formula & space group & system & theory & remark & result \\
\hline
cyclo[CH₂CH₂CH₂CH₂CH₂CH₂CHCH] surface species on ruthenium (0001) & - & - & r²SCAN+rVV10//rev-vdW-DF2 & the same calculation in rev-vdW-DF2 missed its lab check & adsorption energy (negative values indicate binding) -2.25 eV; formation energy referenced to gas-phase CH₄ and H₂ 5.48 eV \\
amorphous Ta2O5 with 4.7 OH per nm² & - & reaction Si(nPr)(OMe)3 → Si(nPr)(OMe)2* + OMe* (Si(nPr)(OMe)3 = trimethoxy(propyl)silane), 1.27 nm² cell & rev-vdW-DF2//r²SCAN+rVV10 & not checked against measurements; one patch of a glass that a learned potential made; the slab has a lower form & E(adsorbed products) − E(separated reactants), with the surface annealed -1.33 eV \\
silicon carbide & P6₃mc, No. 186 & scandium occupying the silicon site at a triple Shockley fault with (5,3) stacking on the (0001) plane, 4H, Zhdanov sequence running toward the Si face, q = -1, with respect to the same defect at the bulk cubic site on the polar fault's low-energy side & HSE06 on r²SCAN geometries (VASP) & not checked against measurements; uncertain by about 0.01 eV from the potential step across the fault & segregation energy E_seg (negative if favorable) in locally cubic stacking, 0.9 Å from the fault center on the anion-face side 0.324 eV; relative energy of the site with local hexagonal stacking 1.6 Å from the fault midplane on the cation-face side 0.303 eV; E_seg (cubic stacking, 4.1 Å from the fault midplane toward the cation face) 0.083 eV \\
PH₃/a-Al₂O₃ (7.2 F nm⁻²) & - & 0.90 intact molecules per nm² & ωB97M-V//r²SCAN+rVV10 & not checked against measurements; one small patch, and a learned potential made the glass; the surface is metastable, as it has a lower form & E_ads (negative for stable adsorption) -0.82 eV \\
low-density amorphous InGaZnO₄ (4.75 g/cm³) & - & Ga atom (with a share of the trapped electrons; neighbours O at 1.77, 1.83 and 1.84 Å; nearest metal Zn at 2.75 Å; 1.71 Å from the defect) at an O vacancy (charge 0; the missing O was bonded to 1 In, 1 Ga and 1 Zn; nearest metals In at 1.6 Å, Ga at 1.7 Å, Zn at 1.8 Å, In at 3.7 Å and Zn at 4.0 Å) & LAK on r²SCAN geometries & such values missed their lab check; a learned potential made the glass; the sign means little, as η is near 1 & ⁷¹Ga quadrupolar coupling constant C_Q -23.2 MHz; asymmetry parameter η of the electric field gradient tensor 0.87 \\
aqueous equilibrium [Bi(NH3)2(H2O)6]³⁺ ⇌ [Bi(NH3)2(OH)(H2O)3]²⁺ + 2 H2O + H⁺ & - & - & LC-ωPBE-D3(BJ)/SMD//B3LYP-D4 with no outer waters and a literature proton hydration energy & the same calculation in ωB97M-V/SMD missed its lab check; the method's mean absolute error on like measurements is 4.1 log units & pKa (25 °C) -3.4 \\
Σ67 (972)[-111] symmetric tilt grain boundary in fcc Al & - & - & LAK + Landauer transport & the same calculation in r2SCAN missed its lab check & specific resistance (resistance × area) 0.388 fΩ m²; average reflection probability R 34.4 %; Landauer conductance per unit area 0.8870 ×10¹⁵ S/m² \\
a-Si₃N₄ slab terminated by NH₂ (4.3 nm⁻²) and NH (4.3 nm⁻²) & - & (benzene)(1,3-cyclohexadiene)ruthenium adsorbed, 1.16 nm² periodic slab model & r²SCAN+rVV10 & one patch of a glass that a learned potential made; the slab has a lower form & dipole moment change per cell upon adsorption (positive end outward = positive) 0.06 e Å; zero-point vibrational energy correction to E_ads 0.03 eV; harmonic adsorption entropy at 250 °C and 1 bar -192 J/(mol K) \\
N vacancy with added O near the interface of SiO2 on the polar faces of GaN & - & Ga-face GaN(0001)/SiO₂, interface no. 1, 1.3 Å on the GaN side & HSE06 & one site in one model & net spin moment, q = 0 1 Bohr magnetons; d(O–Ga), shortest bond of the O atom, q = 0 1.976 angstrom; net atomic charge on the O atom from IAO population analysis, charge state 0 -0.71 e; maximum on-site spin moment from Hirshfeld partitioning, on Ga, charge state 0 0.53 Bohr magnetons \\
gaseous SnMe(vinyl)⁺ & - & doublet, cation of: methyl(vinyl)tin & ωB97X-D3(BJ) & - & net atomic charge of tin in the Hirshfeld scheme 0.82 e; net Hirshfeld charge on the Me ligand 0.08 e; q_Hirshfeld(vinyl) 0.10 e; Hirshfeld spin population ρ_spin(Sn) 0.65; methyl Hirshfeld spin population 0.19; net spin population on the vinyl moiety from Hirshfeld partitioning 0.16 \\
gaseous SiF2(NH2)2 & - & name: diaminodifluorosilane & ωB97M-V//ωB97X-D3(BJ) & - & change in cation energy upon geometry optimization from the neutral structure -1.00 eV \\
amorphous In-Ga-Zn oxide (In:Ga:Zn = 10:1:1) & - & In atom (bonded to 5 O; 2.54 Å from the defect) at interstitial H (charge +1; as a hydroxyl; nearest metals In at 2.5 Å, In at 2.7 Å, Ga at 2.7 Å, In at 2.8 Å and In at 2.9 Å) & HSE06 on r²SCAN geometries & such values missed their lab check, which had only other elements; a learned potential made the glass; includes a lasting rearrangement of the glass & ¹¹⁵In quadrupolar coupling constant C_Q 276 MHz \\
iridium & Fm-3m, No. 225 & B in an interstitial site at the coherent twin boundary with (111) twin plane & RPBE on r²SCAN geometries & not checked against measurements & ΔE_seg, most favourable site in the fault, negative values favouring segregation 0.209 eV; minimum segregation energy among sites near the fault, negative if attractive 0.044 eV \\
silicon-I & - & Ag_Si-Hᵢ complex, q = -1, S = 1/2, approximate Cs symmetry & PBEsol on HSE06 geometries & not fully relaxed & spin population summed over all Ag atoms 0.13 electrons; spin population summed over all H atoms 0.02 electrons; spin population summed over all Si atoms 0.85 electrons \\
AlMe3 adsorbed on bare anatase TiO2(001) & - & 0.78 intact molecules per nm² & r²SCAN+rVV10 & the real surface's reconstruction is left out; at best metastable, as a reacted form is lower in r2SCAN+rVV10; a bond of the surface opens & min. d(C–Ti), adsorbate C to surface Ti 2.15 angstrom; min. d(Al–O), adsorbate Al to surface O 1.77 angstrom; largest change in Al–C bond distance upon adsorption 0.318 angstrom \\
the reaction (MeCp)* → cyclo[C(CH2)CHCHCHCH]* + H* on Rh(111) & - & - & harmonic transition-state theory on r²SCAN+rVV10//rev-vdW-DF2 & the same calculation in rev-vdW-DF2 missed its lab check on barriers; the slab's lower magnetic state isn't used & log10 of the forward rate coefficient in s⁻¹ at 200 °C 10.7; log10 of the forward rate coefficient in s⁻¹ at 300 °C 11.2; log10 of the forward rate coefficient in s⁻¹ at 400 °C 11.5; log10 of the backward rate constant in site⁻¹ s⁻¹ at 300 °C and unit coverages 6.1 \\
ZrN & Fm-3m & Na migration by the vacancy mechanism, on Zr's site, paired with a vacancy of Zr & PBEsol on r²SCAN geometries & not checked against measurements; activation energies built on it missed their lab check & migration energy for three-dimensional diffusion 3.99 eV; highest saddle-point energy for solute jumps, relative to the most stable solute–vacancy pair 2.29 eV \\
copper & Fm-3m, No. 225 & tin as a solute on the (100) face, one Sn solute per 7.6 Å of ledge, unreconstructed vicinal (9 -1 1) face with ledges along [011] and terraces 11.4 Å across, energy zero taken as Sn embedded mid-terrace in the top layer, replacing one Cu & PBEsol & not checked against measurements & site energy of the solute embedded in the step edge in place of one copper atom -0.10 eV; site energy E_site of an impurity substituting for an outermost-layer Cu atom at the bottom of the step 0.36 eV; relative energy of the step-bound adatom configuration (additional Cu atom taken at the bulk energy per atom) 0.13 eV; relative energy of the adatom-on-terrace configuration (additional Cu atom taken at the bulk energy per atom) 0.53 eV \\
a single Fe adatom on Mo(110) & - & - & RPBE & the same calculation in r2SCAN+rVV10 missed its lab check on metal adatoms & adsorption energy relative to the free atom (negative = bound) -3.754 eV \\
zinc-blende Si₀.₅Ge₀.₅ & - & B_Si-v_Si complex, an ordered alloy, charge -1, Cs symmetry, local vibrational mode: the 3rd highest of 3, mainly a stretch of Ge-B & HSE06 at r²SCAN's lattice & another spin is lower in r2SCAN & ω_harm (64-site cell, 1 k-point) 514 1/cm \\
reaction between adsorbed TiBr₄ and adsorbed H giving adsorbed TiBr₃ and adsorbed HBr on Si-terminated C49-TiSi₂(021) (indexed with a < c < b) & - & - & optB88-vdW//rev-vdW-DF2 & the same calculation in rev-vdW-DF2 missed its lab check; probably too high; only an estimate, as no saddle converged & activation energy E_a (reference: reactants adsorbed separately) 0.77 eV \\
Mo₃Al & Pm-3n, No. 223 & one F atom captured by the Mo monovacancy, 1 Al and 2 Mo around F, counting Mo vacancy formation relative to pure Mo, F supplied by HF with loss of H₂ & RPBE on rescaled r²SCAN geometries & not checked against measurements & solution energy without ZPE correction 4.27 eV; energy of dissolution (r2SCAN ZPVE included) 4.21 eV \\
vacuum-separated ZrO₂ (100) slab containing 5 cation layers and constructed from the monoclinic structure (space group P21/c) & - & adsorbate-free & r²SCAN+rVV10 & this method missed its lab check & percent change in the distance between cation planes 1 and 2 with respect to the bulk (counting from the side with the higher vacuum level) -2.2 %; percent change in the distance between cation planes 2 and 3 with respect to the bulk (counting from the side with the higher vacuum level) 0.2 %; percent change in the distance between cation planes 3 and 4 with respect to the bulk (counting from the side with the higher vacuum level) -1.7 %; percent change in the distance between cation planes 4 and 5 with respect to the bulk (counting from the side with the higher vacuum level) -1.7 % \\
La on Hf's site in a stack of monoclinic HfO₂(010) between Pt(111) electrodes & - & 2.3 Å from the outermost electrode plane at interface 1, site bonded to 7 O, 9.4×10¹³ cm⁻² & r2SCAN & one site in one model; includes another atom's leaving its site; not checked against measurements & formation energy at the electrode Fermi level, referenced to dhcp La and hcp Hf 0.03 eV \\
Hf₀.₅Zr₀.₅O₂ (polar orthorhombic Pca2₁) doped with Sc on 6.25% of the cation sublattice and charge-balanced by vacancies on 1.56% of O sites & - & biaxially strained (+1%) (111) film, single Hf₁₅Zr₁₅Sc₂O₆₃ SQS, coherent polarization reversal, O-crossing path through Pbcm (cation planes traversed) & LDA & the same calculation in r2SCAN+rVV10 missed its lab check; real films switch at far lower fields & ideal coercive field from the steepest point of the switching energy profile, forward 18.7 MV/cm; E_c (intrinsic, max. path slope, backward) 18.4 MV/cm \\
wurtzite GaN & P63mc & Al on Ga's site next to interstitial F, charge +1, Cs symmetry, local vibrational mode: the 5th highest of 7, in a phonon gap & r2SCAN & its lab check passed, but had no case like this & ω_harm 457 1/cm \\
A-type lanthanum oxide & - & S_O, substitutional 1a site bonded to 6 La and 6 O, mean bond length at the site 2.94 Å, atoms exchanged with the pure elemental phases & r²SCAN with HSE06 band edges & not checked against measurements & defect formation energy with E_F halfway between the VBM and CBM 2.21 eV; thermodynamically stable charge state at E_F = E_VBM + E_g/2 0.00 e \\
RuF₂ adsorbate on Ru/Si-terminated RuSi(110) in the CsCl structure & - & - & RPBE//rev-vdW-DF2 & the same calculation in rev-vdW-DF2 missed its lab check & formation energy referenced to solid Ru and gas-phase HF and H₂ 1.26 eV \\
fluorite CoSi2(110) under a thin melt-quenched Al2O3 layer & - & overlayer of 50 atoms/nm², configurational average (n = 2), 120 Å² surface supercell & r2SCAN & not checked against measurements; a learned potential made the layer; the bare face reconstructs in this cell & fraction of reflected electrons with conserved in-plane wavevector 0.35; fraction of electron reflection that is interband 0.51 \\
alpha-quartz SiO2 & P3221 & C on Si's site next to interstitial H, charge +1, C1 symmetry, local vibrational mode: the 2nd highest of 6 & RPBE at r²SCAN's lattice & its lab check passed, but had no case like this & ω_harm 1482 1/cm \\
ZrO₂ in the tetragonal P42/nmc structure with Sr replacing 3.12% of the cations, charge-balanced by vacancies on 1.56% of the O sites & - & 0% biaxial strain relative to the polar phase's (001) plane, lowest-energy orientation for this phase, one Zr₃₁SrO₆₃ SQS cell & r²SCAN+rVV10 & - & volume/cation 34.09 Å3; (σ_xx + σ_yy)/2 with z along the plane normal, tensile positive 0.9 GPa \\
single Pb atom on unsupported monolayer hexagonal BN with a six-atom ring hole passivated by 6 H, one per rim atom & - & - & rev-vdW-DF2 on r²SCAN+rVV10 geometries & the same calculation in r2SCAN+rVV10 missed its lab check & E_b at the lowest-energy site, relative to the free atom (positive = bound) 0.60 eV; E_TS − E_free atom for penetration through the sheet 0.49 eV; energy change from an adatom on the pristine sheet to the most stable site -0.11 eV; energy at the top of the pass-through path measured from the adatom state on the pristine monolayer 0.97 eV \\